With r2SCAN+rVV10, we obtain for the band of the rock of CH3 bonded to C (mixed with the C-C stretch of CH3 bonded to C; the higher in wavenumber of 2 such; 2 modes per cell) at the reacting site after the step N-H* + Hf(NEtMe)4 → N-Hf(NEtMe)3* + HNEtMe on silicon (100)-(2×1) surface with one NH2 group and one hydrogen atom per dimer and the groups lined up on one side of the row (supercell cross-section 1.2 nm²) (remark: the product may have lower forms) a mean harmonic wavenumber weighted by IR intensity of 1066 cm^-1 and a harmonic band position after H → D exchange of 900 cm^-1.
Calculations on outward diffusion of Cl at the Al/Sc-terminated Al3Sc(111) surface (1.1 Cl atoms/nm², from its most stable site 2.15 to 4.3 Å deep to that on the surface) with RPBE on rescaled rev-vdW-DF2 geometries (remark: not checked against measurements; a host atom moved far off its site; the saddle leads to a state with a displaced host atom; not the effective barrier, as the route passes a lower minimum that would trap the atom) yield an energy of the saddle point relative to the starting site, without zero-point energy of 0.10 eV.
With harmonic transition-state theory on RPBE//rev-vdW-DF2, we obtain for the reaction CH2CHCH* → CHCHCH* + H* on Rh(100) a log10 of the rate constant of the forward reaction in s⁻¹ at 200 °C of 10.7, a log10 of the rate constant of the forward reaction in s⁻¹ at 300 °C of 11.1, a log10 of the rate constant of the forward reaction in s⁻¹ at 400 °C of 11.4 and a log10 of the reverse rate constant in s⁻¹ at 300 °C, per site at unit coverages of 8.4.
With ωB97M-V//ωB97X-D3(BJ), we obtain for the pre-reactive complex in the gas-phase reaction of WCl5 with SiH3OH to give W(OSiH3)Cl4 and HCl (doublet; second reactant: a molecular model of a lone silanol, in its smallest model; surface modeled: silica) (remark: not checked against measurements; strong spin-orbit coupling is left out) a relative enthalpy at 298 K (vs. separated reactants) of -70.8 kJ mol⁻¹.
Calculations on a Co-for-Ta substitution in B-Ta2O5 with HSE06 (remark: a further charge may be stable; this method missed its lab check) yield a maximum stable charge state of 6 e and a minimum stable charge q_min of -3 e.
Calculations on a Nb-for-Sn substitution complexed with a Sn-site vacancy in cassiterite (SnO2) (charge -2, spin 1/2, about C1 symmetry, nucleus: Sn with 6 O at 2.02 to 2.07 Å, 2.06 Å from the atom with the most spin) with HSE06 (remark: the isotropic part lacks core polarization) yield an a_iso(¹¹⁹Sn) of 250 MHz and a ¹¹⁹Sn dipolar hyperfine coupling T (A∥ = a_iso + 2T) of 5.30 MHz.
With r²SCAN, we obtain for N on O's site near the interface of Al2O3 on GaN(0001) (2.7 Å into the amorphous Al2O3 from interface 1, the Ga face, (0001), of GaN against Al2O3, at a site bonded to 3 Al, Fermi level at the VBM of GaN, against N2 molecules and O2 molecules) (remark: one site in one model; not checked against measurements) a defect formation energy E_f for q = 0 of 4.91 eV and a defect formation energy E_f for q = -1 of 5.86 eV.
Calculations on the reaction cyclo[C(C(CH)(CH3))CHCHC(CH3)(O)CHCH]* + O* → cyclo[C(C(CH)(CH3))CCHC(CH3)(O)CHCH]* + OH* on Ru(10-11) with r2SCAN+rVV10//rev-vdW-DF2 (remark: not checked against measurements) yield a reaction energy relative to isolated adsorbed species, without coadsorbate interactions of 0.19 eV.
With transition-state theory on HSE06-D3(BJ)//r2SCAN+rVV10, we obtain for the reaction O-WCl5* + NH3 → O-WCl4(NH2)* + HCl (co-reactant's ligand exchange; following O-H* + WCl6 → O-WCl5* + HCl; the grafted W is bonded to one O of the surface) on α-cristobalite SiO2(101) with 4.9 single silanols per nm² (1.63 nm² cell) (remark: r2SCAN+rVV10 missed its lab check on barriers) a log10 of the first-order rate constant in s⁻¹ for barrier crossing from the adsorbed state at 300 °C of 2.7 and a log10 of the first-order rate constant in s⁻¹ for barrier crossing from the adsorbed state at 400 °C of 4.2.
With RPBE on rescaled r2SCAN geometries, we obtain for a free-standing 0.7 nm thick (100) film of Ru2Si (Pnma) (16 atomic layers, both faces Ru-terminated and cut 0.18 Å above the next Si layer, 300 K, current along [001]) (remark: not checked against measurements; functionals differ widely on its moments) a ballistic Landauer conductance per unit width at μ − EF = -0.2 eV of 3.65 G₀/nm, a ballistic Landauer conductance per unit width at μ − EF = -0.1 eV of 2.74 G₀/nm, a ballistic Landauer conductance per unit width at μ − EF = +0.1 eV of 3.61 G₀/nm and a ballistic Landauer conductance per unit width at μ − EF = +0.2 eV of 2.75 G₀/nm.
Calculations on a Ca-for-Hf substitution complexed with a Si-for-Hf substitution in monoclinic HfO2 (charge -1, spin 1/2, about C1 symmetry, nucleus: Hf with 7 O at 1.99 to 2.27 Å, 2.24 Å from the atom with the most spin) with PBEsol on HSE06 geometries (remark: this charge is never the stable one; the isotropic part lacks core polarization) yield a ¹⁷⁷Hf Fermi contact hyperfine interaction of -14.7 MHz and an axial part (A∥ − A_iso)/2 of the ¹⁷⁷Hf hyperfine tensor of -0.56 MHz.
Calculations on the reaction NiCp(NO)* → Ni(cyclo[CCHCHCHCH])(NO)* + H* on Al/Ni-terminated NiAl(110) precovered with 22.4 Ni per nm² (cell cross-section 0.94 nm^2) with RPBE//rev-vdW-DF2 (remark: the surface itself rearranges; the layer rearranges into a higher form than its reference, and a lower one may exist; an adsorbed state may be short-lived) yield an activation barrier relative to the adsorbed reactant of 0.69 eV.
With HISS, we obtain for H_i in a-In-Al-Zn-O (In:Al:Zn = 3:1:2) (averaged across sites) (remark: a learned potential made the glass; not checked against measurements) an Em,min for one proton hop to another O, q = +1 of 0.73 eV.
With HSE06 on r2SCAN geometries, we obtain for a Ga atom (bonded to 4 O; 2.66 Å from the defect) at interstitial H (charge -1; as a hydroxyl; nearest metals Ga at 2.5 Å, Zn at 2.6 Å, Ga at 2.7 Å, Zn at 2.7 Å and Zn at 2.7 Å) in amorphous Ga-Zn-O with Ga:Zn = 1:2 (remark: such values missed their lab check; a learned potential made the glass; metals trap two of the electrons, and in HSE06 such forms are almost never as stable as charge +1; the sign means little, as η is near 1) a quadrupole interaction constant C_Q of the ⁷¹Ga nucleus of 13.8 MHz.
Calculations on the reactant complex (RC) for the ligand-exchange reaction MoH3Cl + AlH3 → MoH4 + AlH2Cl in the gas phase (triplet multiplicity) with ωB97M-V//ωB97X-D3(BJ) (remark: not checked against measurements) yield a relative enthalpy at 298 K (vs. separated reactants) of -161.2 kJ mol⁻¹.
Calculations on the reaction H(g) + NH2* → NH* + H2(g) (abstraction by a radical) at a surface C atom at a step's edge on H-covered 4H-SiC(0001) with bilayer steps, apart from the reacting sites (neighbouring C site occupied by H, cell area 2.62 nm²) with r2SCAN+rVV10 yield a ZPE correction to the activation barrier, relative to the adsorbed state of -0.08 eV, a zero-point vibrational energy (ZPVE) correction to the TS energy, relative to the separated reactants of -0.06 eV and a zero-point vibrational contribution to ΔE_ads in the pre-reaction state of 0.02 eV.
With harmonic transition-state theory on rev-vdW-DF2, we obtain for SiH3Cl(a) → SiH3(a) + Cl(a) on Si-terminated Mo3Si(110) predosed to a coverage of 17.0 O atoms/nm² (cell cross-section 1.35 nm^2) (remark: this method missed its lab check on clean surfaces' barriers; the surface itself rearranges; the layer rearranges into a lower form than its reference; it may split as it lands; the layer has a lower arrangement that the search missed; the barrier may be too high, as the path starts above the reactants' lowest state; counts from the reactant's rearranged layer; the top may be too high, as its layer is in a higher form than the reactant's; the search may have missed a lower arrangement of the layer; may include a further rebuilding of the surface) a log10 of the rate constant of the forward reaction in s⁻¹ at 200 °C of -19.0, a log10 of the rate constant of the forward reaction in s⁻¹ at 300 °C of -13.7 and a log10 of the rate constant of the forward reaction in s⁻¹ at 400 °C of -10.0.
Calculations on the reaction GaCH3* → Ga* + CH3* (decomposition of an adsorbed fragment; the group's CH3 moves to a surface Ge atom that is bonded to its site) bridging neighbouring atoms of two dimers in one row (Si and Si) on Si0.5Ge0.5(001)-(2×1) at the Si in-plane lattice parameter (ε = −2.0%), otherwise clean (periodic surface cell, 2.36 nm²) with rev-vdW-DF2//r2SCAN+rVV10 (remark: not checked against measurements; one random arrangement of the alloy; the reference surface relaxed to a lower form) yield an energy of reaction of -0.52 eV.
With LDA, we obtain for HfO2 with the monoclinic P21/c structure, Y acceptors on 12.5% of the cation sublattice, O-site vacancies (3.12%) providing charge compensation (in-plane lattice fixed to the polar phase's (001) plane at +2% biaxial strain, most stable orientation of this phase, one Hf28Y4O62 special quasirandom structure) (remark: not checked against measurements) an energy above the polar Pca2_1 film of -53.1 meV per formula unit.
Calculations on an O atom (bonded to 2 In and 1 Ga; 2.99 Å from the defect) at an O vacancy (charge 0; the missing O was bonded to 2 In and 1 Ga; nearest metals In at 1.7 Å, In at 1.9 Å, Ga at 2.6 Å, Ga at 3.1 Å and Ga at 3.4 Å) in a-InGaZnO (In:Ga:Zn = 3:2:1) with LAK on r2SCAN geometries (remark: such values missed their lab check; a learned potential made the glass) yield an oxygen-17 quadrupolar coupling C_Q of 4.42 MHz.
Calculations on an O atom (bonded to C and Hf; one of 3 alike) of intact adsorbed Hf(OEt)4 on am-Al2O3 with a surface OH concentration of 7.2 per nm² (adsorption density 0.45 nm⁻²) with r2SCAN on r2SCAN+rVV10 geometries (remark: one small patch, and a learned potential made the glass; the surface is metastable, as it has a lower form; a bond of the surface opens) yield an initial-state Bader charge of O (no core hole) of -1.22 e, an atoms-in-molecules (AIM) charge on O with the core vacancy present and its charge counted of -0.71 e, a core-hole-induced increase in the adsorbate's Bader electron count (overestimates CT) of 0.11 and a spread of the O 1s initial-state shifts across like atoms (highest minus lowest) of 0.33 eV.
With r2SCAN+rVV10//rev-vdW-DF2, we obtain for the reaction CCHCHC* → CHCHC* + C* on Si-terminated hexagonal MoSi2(10-11) (remark: the same calculation in rev-vdW-DF2 missed its lab check) an activation barrier relative to the adsorbed reactant of 1.35 eV.
With r2SCAN on r2SCAN+rVV10 geometries, we obtain for an Al atom (bonded to C and 2 Cl, and to O of the surface) of intact adsorbed AlMeCl2 on (2×2) phase of fcc-site O on Ir(111) at 1/4 ML coverage (adsorption density 0.98 nm⁻²) (remark: at best metastable, as a reacted form is lower) an initial-state Bader charge of Al (no core hole) of 2.35 e, an atoms-in-molecules (AIM) charge on Al with the core vacancy present and its charge counted of 2.52 e and a core-hole-induced increase in the adsorbate's Bader electron count (overestimates CT) of 0.41.
Calculations on the aqueous cleavage of the Ge-O bond of Ge(GeH3)3-OH (a cluster model of germanium) by water (model with 3 extra explicit waters, reacting associatively in pure water) with LC-ωPBE-D3(BJ)/SMD//B3LYP-D4 (remark: this method missed its lab check; the change with temperature is unreliable) yield a log10 k (Eyring, per bond, k in s⁻¹, 80 °C, pure water) of -4.5 and a log10 k (Eyring, per bond, k in s⁻¹, 160 °C, pure water) of -2.8.
Calculations on an O atom (bonded to 2 In and 1 Ga at 1.86 to 2.18 Å) in amorphous In-Ga-O with In:Ga = 1:5 (defect-free quenched configuration #5) with HSE06 on r2SCAN geometries (remark: such values missed their lab check; a learned potential made the glass) yield an oxygen-17 quadrupolar coupling C_Q of 3.86 MHz.
Calculations on the reaction C3H7* → H* + C3H6(g) (β-hydride elimination; the group's β H atom goes to a surface Ge atom that is two bonds from its site) at the two atoms of one dimer (Ge-C3H7 and Ge-H) on otherwise clean Ge(001)-2×1 (2.56 nm² cell) with r2SCAN+rVV10 (remark: not checked against measurements) yield an activation energy of 1.59 eV, a reverse barrier height with respect to the products in their adsorbed state of 0.54 eV and an overall energy barrier including desorption (largest rise from any state to a later one) of 1.88 eV.
Calculations on a C atom (in C12H30HfN3; bonded to 3 H and C; one of 6 alike) of reacted Hf(NEt2)4 (split into C12H30HfN3 (on O) and C4H10N (on Mo)) on Mo(110), with half a layer of O in threefold hollows (2×1) (coverage 0.55 per nm²) with r2SCAN ΔSCF on r2SCAN+rVV10 geometries (remark: its lab check passed, but had no case like this; other products may be lower) yield a C 1s core-level binding energy (CLBE, Fermi-level reference, aligned to one measured peak) of 284.52 eV.
With r²SCAN, we obtain for an O atom (bonded to 1 Ga and 2 Zn; 3.36 Å from the defect) at an O vacancy holding two H (charge 0; as two H on metals; the missing O was bonded to 2 Ga and 1 Zn; nearest metals Ga at 1.7 Å, Ga at 2.9 Å, Ga at 3.1 Å, Zn at 3.6 Å and Ga at 3.7 Å) in amorphous Ga-Zn-O with Ga:Zn = 1:1 (remark: not checked against measurements; a learned potential made the glass; includes a lasting rearrangement of the glass; with the core hole its sign may differ) an initial-state ΔBE(O 1s) vs. the O mean in the defect-free film of -0.46 eV and an O 1s binding energy shift without final-state effects, relative to the same atom in the absence of the defect of 0.15 eV.
With HSE06, we obtain for a F-for-O substitution complexed with a Zn-for-Ga substitution in beta-Ga2O3 (+1 charge state, total spin 1/2, 4-coordinate Ga site (average Ga–O distance 1.84 Å) and 3-coordinate O site (average O–Ga distance 1.91 Å), approximate point group C1) a total spin population on the F atoms of 0.00 electrons, a total spin population on the Ga atoms of -0.02 electrons, a total spin population on the O atoms of 1.02 electrons and a total spin population on the Zn atoms of 0.00 electrons.
With HISS, we obtain for the C-for-Si substitution in the near-interface region of the Al2O3/4H-SiC(0001) stack (4.2 Å into 4H-SiC from interface 1 (Si face, (0001), 4H-SiC/Al2O3), site bonded to 4 C) (remark: one site in one model; shallow levels aren't counted) an energetically favored charge state across the whole 4H-SiC bandgap of 0.00 e.
With r2SCAN+rVV10, we obtain for the etch step *Sr + *OH + HBr(g) → *Sr-Br + H2O(g) (HBr turning OH into H2O, with its Br going to Sr) on hydroxylated tetragonal SrTiO3(001), SrO-terminated, with 3.3 OH bridging two Sr and 3.3 lattice OH per nm² (1.21 nm^2 surface supercell) (remark: not checked against measurements; a higher saddle may lie on the way; no saddle was found; the surface is metastable, as it has a lower form) an overall barrier including desorption (largest rise from any state to a later one) of 0.62 eV.
With r²SCAN, we obtain for Cl on Al sites at the coincidence-matched interface of N-terminated wurtzite AlN(000-1) with NiAl(110) (one impurity atom per 0.93 nm², near-coincidence match of 8:11 surface cells, in-plane rotation 12.4°, misfit accommodated by straining AlN 3.7% and -2.7%) (remark: this method missed its lab check; an idealized interface, with no sites tried inside the AlN; the conductor would break within itself first) an effect of solute on work of separation, per solute atom, Rice-Wang (positive = cohesion-enhancing, negative = embrittling), NiAl-side fracture surface carrying the solute of -2.68 eV and a shift in the work of separation per unit interface area due to segregation, for cleavage leaving the solute on NiAl of -0.46 J/m2.